Formula; System; Theory; Remark; Result
N-covered Ir(100) at a coverage of 6.8 N atoms/nm², starting from the clean surface; 1.18 nm² surface cell; r2SCAN+rVV10; -; "mean QTAIM (Bader) atomic charge of added N bonded to 3 Ir -0.81 e; mean N-Ir bond length for added nitrogen bonded to 3 Ir 1.955 Å"
initially bare amorphous InGaZnO4, after replacing 3.4 O per nm² by 2 F each; 1.16 nm² cell; r2SCAN+rVV10; "a rebuilt layer, which a real surface needn't reach; one patch of a glass that a learned potential made"; "mean QTAIM (Bader) atomic charge of added F bonded to 2 Zn -0.74 e; mean F-Zn bond length for added fluorine bonded to 2 Zn 1.931 Å"
initially bare Ag(100), after adsorbing 3.0 F per nm²; 1.33 nm² cell; r2SCAN+rVV10; -; "mean QTAIM (Bader) atomic charge of added F bonded to 4 Ag -0.73 e; mean F-Ag bond length for added fluorine bonded to 4 Ag 2.391 Å"
AlN(0001), with OH on three in four of the top Al atoms and H2O on the rest, after adsorbing 4.0 HCl per nm²; 1.00 nm² cell; r2SCAN+rVV10; "a rebuilt layer, which a real surface needn't reach; the polar slab has an unscreened field; the starting surface has a lower form"; "mean QTAIM (Bader) atomic charge of added Cl bonded to 1 Al -0.83 e; mean Cl-Al bond length for added chlorine bonded to 1 Al 2.170 Å"
α-MoO₃(010) (initially bare) at a coverage of 7.0 HBr/nm²; 1.29 nm² surface cell; r2SCAN+rVV10; "a rebuilt layer, which a real surface needn't reach; the slab may be too thin"; "mean QTAIM (Bader) atomic charge of added Br bonded to 1 Mo -0.32 e; mean Br-Mo bond length for added bromine bonded to 1 Mo 2.444 Å"
Br/ZrN(100) with 4.8 Br atoms nm⁻² adsorbed on the originally clean surface; 0.84 nm² surface cell; r2SCAN+rVV10; -; "mean QTAIM (Bader) atomic charge of added Br bonded to 1 Zr -0.62 e; mean Br-Zr bond length for added bromine bonded to 1 Zr 2.551 Å"
2.7 nm⁻² HCl adsorbed on β-Si₃N₄(0001) with 6.0 nm⁻² OH and 6.0 nm⁻² NH; 1.50 nm² surface cell; r2SCAN+rVV10; "a rebuilt layer, which a real surface needn't reach; the starting surface has a lower form"; "mean QTAIM (Bader) atomic charge of added Cl bonded to 1 Si -0.79 e; mean Cl-Si bond length for added chlorine bonded to 1 Si 2.047 Å"
initially bare α-Al2O3(1-102), after adsorbing 4.1 HBr per nm²; 1.22 nm² cell; r2SCAN+rVV10; -; "mean QTAIM (Bader) atomic charge of added Br bonded to 1 Al -0.76 e; mean Br-Al bond length for added bromine bonded to 1 Al 2.382 Å"
Ge(100)-(2×1):H (one H on each dimer atom) after adsorbing 2.3 HCl per nm²; 1.28 nm² surface cell; r2SCAN+rVV10; a rebuilt layer, which a real surface needn't reach; "mean QTAIM (Bader) atomic charge of added H bonded to 1 Ge -0.29 e; mean H-Ge bond length for added hydrogen bonded to 1 Ge 1.530 Å"
GaN(10-10), with one F on each top Ga and one H on each top N, after adsorbing 4.1 HF per nm²; 0.99 nm² cell; r2SCAN+rVV10; a rebuilt layer, which a real surface needn't reach; "mean QTAIM (Bader) atomic charge of added F bonded to 2 Ga -0.76 e; mean F-Ga bond length for added fluorine bonded to 2 Ga 1.960 Å"
initially bare Pd(111), after adsorbing 7.6 F per nm²; 0.79 nm² cell; r2SCAN+rVV10; "a rebuilt layer, which a real surface needn't reach; its electronic state is in doubt; r2SCAN+rVV10's magnetism here may be an artefact"; "mean QTAIM (Bader) atomic charge of added F bonded to 3 Pd -0.62 e; mean F-Pd bond length for added fluorine bonded to 3 Pd 2.202 Å"
S-covered Cu(100) at a coverage of 7.9 S atoms/nm², starting from the clean surface; 1.01 nm² surface cell; r2SCAN+rVV10; -; "mean QTAIM (Bader) atomic charge of added S bonded to 4 Cu -0.57 e; mean S-Cu bond length for added sulfur bonded to 4 Cu 2.245 Å"